Calculations on a Si atom occupying a B lattice site in GaBNP (Pmc2$_1$) (site fraction 1/8) with r²SCAN yield a substitution energy of 0.60 eV. Calculations on the (110) surface of Pb3S2Br2 (C2/m) (8.0 Å film) with sX-LDA yield a computed minimum direct band gap of 2.547 eV. With HSE, we obtain for the FePd$_2$Au(110) surface (P4/mmm) (t$_{film}$ = 5.9 Å) (remark: doubtful: the run may have ended in a false, metastable or unconverged electronic or spin state) a net magnetization of 1.01 Bohr magnetons per atom. Calculations on the (110) surface of Y3Cu2 (Cmmm) (4.2 Å film) with mBEEF yield a computed E$_{gap}$ of 0.00 eV. With GGA-PBEsol, we obtain for the IrAsTe(110) surface (P2$_1$/c) (t$_{film}$ = 13.1 Å) (remark: doubtful) an E$_{vac}$ − E$_F$ of 4.60 eV. With HSE, we obtain for Co$_4$P$_4$TeSe$_3$ (Pc) a mean atomic volume of 15.1 Å3/atom. With r²SCAN, we obtain for a neutral Ru vacancy (next to 6 La and 3 Mg) in MgLaRu (P31m) (27 atoms/cell) an average outward breathing displacement of the defect's nearest neighbours of 0.078 angstrom and a largest atomic shift in the host crystal of 0.397 angstrom. Calculations on the Ru$_2$CuO$_6$(100) surface (P4$_2$/mnm) (t$_{film}$ = 4.5 Å) with HSE yield a near-Fermi-level density of states (DOS, window half-width ≈ 0.2 eV) of 0.499 states/eV per atom. With HISS, we obtain for a free-standing 2D crystal of NiSe$_2$ (P$\bar{3}$m1) (3 monolayers) a computed E$_{gap}$ of 0.00 eV. Calculations on a S atom occupying a Se lattice site (site 3 of 3) in NbMoSe$_3$Te (P$\bar{3}$m1) (site fraction 1/18) with r2SCAN+rVV10 yield a substitution energy of -0.30 eV. Calculations on NaAg$_2$AsO$_4$ (I$\bar{4}$2m) with GGA-PBEsol (remark: without LO-TO splitting) yield a highest phonon wavenumber at q = 0 (without LO–TO splitting) of 750 cm^-1. With HSE, we obtain for the Heusler ThAu$_2$In(110) surface (t$_{film}$ = 7.5 Å) (remark: doubtful) a near-Fermi-level density of states (DOS, window half-width ≈ 0.2 eV) of 0.515 states/eV per atom. Calculations on the Sr$_3$Au$_2$Sn$_2$(001) surface (C2/m) (t$_{film}$ = 15.1 Å) with HSE (remark: doubtful: it includes the strain energy of another functional's geometry) yield a γ$_{surf}$ of 0.72 J m-2. With HSE12s, we obtain for the CoPdNi$_2$(110) surface (P4/mmm) (t$_{film}$ = 7.3 Å) (remark: doubtful: the cells may be in different spin or electronic states, so their differences needn't come from the stated change) an E$_{vac}$ − E$_F$ of 4.24 eV. Calculations on the TiMo$_3$Ga$_2$C$_2$(11$\bar{2}$0) surface (P3m1) (t$_{film}$ = 7.6 Å) with r2SCAN+D3(BJ)-ATM yield a near-Fermi-level density of states (DOS, window half-width ≈ 0.2 eV) of 0.604 states/eV per atom. Calculations on B19 MoRh (Pmma) with r²SCAN yield a length of lattice vector a of 4.402 angstrom, a unit-cell parameter b of 2.734 angstrom, a cell parameter along the c axis of 4.812 angstrom, a theoretical density of 11.40 g/cm^3, a mean distance to the closest neighbouring atom of 2.696 angstrom and a smallest interatomic separation of 2.696 angstrom. Calculations on the (010) surface of Al3PAs2 (Imm2) (17.9 Å film) with TPSS yield a CBM depth below vacuum of 4.45 eV. Calculations on Rb$_4$In$_4$PoTe$_3$ (Cm) with PET-MAD-S 1.6 (machine-learned potential) yield an E$_{form}$ of -0.83 eV per atom. With MACE-MPA-0+D3(BJ) (machine-learned potential), we obtain for In3Al2SbAs4 (Cm) an E$_{form}$ of -0.21 eV per atom. With LDA (VWN), we obtain for a Ta atom occupying a Hf lattice site in Hf$_2$NbC$_3$ (P$\bar{3}$m1) (site fraction 1/8) a near-Fermi-level density of states (DOS, window half-width ≈ 0.4 eV) of 0.262 states/eV per atom. Calculations on the RbLiZnO$_2$(110) surface (C2/m) (t$_{film}$ = 12.7 Å) with r2SCAN+D3(BJ) yield an ionisation energy of 3.47 eV. With HISS+SOC, we obtain for the (110) surface of Tl2TiCl2Br4 (C2/m) (11.5 Å film) a computed E$_{gap}$ of 3.14 eV. With r2SCAN+D3(BJ)-ATM, we obtain for an Au atom occupying a Pt lattice site (site 2 of 3) in SrPt$_3$ (C2/m) (site fraction 1/27) (remark: doubtful: it includes the strain energy of another functional's geometry) a substitution energy of 0.03 eV. With r²SCAN, we obtain for the Ta$_2$NbRu(110) surface (Fm$\bar{3}$m) (t$_{film}$ = 9.0 Å) an E$_{vac}$ − E$_F$ of 4.53 eV.